Simulation summary

Sr2IrZn3Ge4 (P-4m2) by r2SCAN -> number of electrons in occupied 5d states per Ir atom 8.3, band center ε_5d − E_F of occupied Ir states -2.53 eV, number of electrons in occupied 3d states per Zn atom 9.9, band center ε_3d − E_F of occupied Zn states -7.80 eV, number of electrons in occupied 4s states per Ge atom 1.7, band center ε_4s − E_F of occupied Ge states -8.75 eV
Na₂Li₃IrO₆ (C2/m, monoclinic) by r2SCAN -> number of electrons in occupied 5d states per Ir atom 5.9, band center ε_5d − E_F of occupied Ir states -5.70 eV, number of electrons in occupied 2p states per O atom 5.0, band center ε_2p − E_F of occupied O states -2.53 eV
Sc₃GaO (Cmcm, orthorhombic) by r2SCAN -> number of electrons in occupied 3d states per Sc atom 1.8, band center ε_3d − E_F of occupied Sc states -1.82 eV, number of electrons in occupied 4s states per Ga atom 1.3, band center ε_4s − E_F of occupied Ga states -6.49 eV, number of electrons in occupied 4p states per Ga atom 2.7, band center ε_4p − E_F of occupied Ga states -1.95 eV
MgSnSiO₅ (C2/c, monoclinic) by r2SCAN -> number of electrons in occupied 5s states per Sn atom 0.6, occupied Sn 5s band center relative to the valence band maximum -6.94 eV, number of electrons in occupied 5p states per Sn atom 0.9, occupied Sn 5p band center relative to the valence band maximum -4.35 eV, number of electrons in occupied 3p states per Si atom 0.9, occupied Si 3p band center relative to the valence band maximum -4.34 eV
La₂Pd₄Cu₃ (Cmce, orthorhombic) by r2SCAN -> number of electrons in occupied 5d states per La atom 2.2, band center ε_5d − E_F of occupied La states -2.92 eV, number of electrons in occupied 4f states per La atom 0.2, band center ε_4f − E_F of occupied La states -2.51 eV, number of electrons in occupied 4d states per Pd atom 9.3, band center ε_4d − E_F of occupied Pd states -3.20 eV
BaLa₃Ru (C2/m, monoclinic) by r2SCAN -> number of electrons in occupied 5p states per Ba atom 5.9, band center ε_5p − E_F of occupied Ba states -14.55 eV, number of electrons in occupied 5d states per La atom 2.2, band center ε_5d − E_F of occupied La states -1.53 eV, number of electrons in occupied 4f states per La atom 0.2, band center ε_4f − E_F of occupied La states -1.84 eV
Ca₂YbSbBr₃ (P4/mmm, tetragonal) by r2SCAN+rVV10 -> number of electrons in occupied 5p states per Sb atom 4.7, occupied Sb 5p band center relative to the valence band maximum -2.55 eV, number of electrons in occupied 4p states per Br atom 5.6, occupied Br 4p band center relative to the valence band maximum -5.41 eV
Cu₄TeSe₃ (Pmn2₁, orthorhombic) by r2SCAN -> number of electrons in occupied 4p states per Se atom 4.8, band center ε_4p − E_F of occupied Se states -3.20 eV
CsRbCd2F6 (P4/mmm) by r2SCAN -> number of electrons in occupied 2p states per F atom 5.8, occupied F 2p band center relative to the valence band maximum -1.88 eV
MgCo₂B₂ (Fddd, orthorhombic) by r2SCAN -> number of electrons in occupied 3d states per Co atom 7.9, band center ε_3d − E_F of occupied Co states -2.38 eV, number of electrons in occupied 2p states per B atom 2.7, band center ε_2p − E_F of occupied B states -3.82 eV
Co2NiGe (I4/mmm) by r2SCAN -> number of electrons in occupied 3d states per Co atom 7.8, band center ε_3d − E_F of occupied Co states -2.63 eV, number of electrons in occupied 3d states per Ni atom 8.8, band center ε_3d − E_F of occupied Ni states -2.44 eV, number of electrons in occupied 4s states per Ge atom 1.5, band center ε_4s − E_F of occupied Ge states -10.13 eV
Au₄GaSn (C2/m, monoclinic) by r2SCAN -> number of electrons in occupied 5d states per Au atom 9.7, band center ε_5d − E_F of occupied Au states -4.70 eV, number of electrons in occupied 4s states per Ga atom 1.4, band center ε_4s − E_F of occupied Ga states -6.97 eV, number of electrons in occupied 4p states per Ga atom 2.4, band center ε_4p − E_F of occupied Ga states -4.10 eV
MgAgSn₂ (P4/mmm, tetragonal) by r2SCAN -> number of electrons in occupied 4d states per Ag atom 9.8, band center ε_4d − E_F of occupied Ag states -5.16 eV, number of electrons in occupied 5s states per Sn atom 1.7, band center ε_5s − E_F of occupied Sn states -7.07 eV, number of electrons in occupied 5p states per Sn atom 3.0, band center ε_5p − E_F of occupied Sn states -3.29 eV
Mn₃Sb₂O₄Br₄ (Cmce, orthorhombic) by r2SCAN+U+rVV10 -> number of electrons in occupied 3d states per Mn atom 5.2, occupied Mn 3d band center relative to the valence band maximum -3.29 eV, number of electrons in occupied 5s states per Sb atom 1.6, occupied Sb 5s band center relative to the valence band maximum -7.03 eV, number of electrons in occupied 5p states per Sb atom 1.5, occupied Sb 5p band center relative to the valence band maximum -4.31 eV
MgZn₅ (Cmmm, orthorhombic) by r2SCAN -> number of electrons in occupied 3d states per Zn atom 10, band center ε_3d − E_F of occupied Zn states -7.80 eV
Cs2PdBr2Cl2 (Cmmm) by r2SCAN+rVV10 -> number of electrons in occupied 5p states per Cs atom 6.0, occupied Cs 5p band center relative to the valence band maximum -6.81 eV, number of electrons in occupied 4d states per Pd atom 8.8, occupied Pd 4d band center relative to the valence band maximum -1.41 eV, number of electrons in occupied 4p states per Br atom 5.5, occupied Br 4p band center relative to the valence band maximum -1.62 eV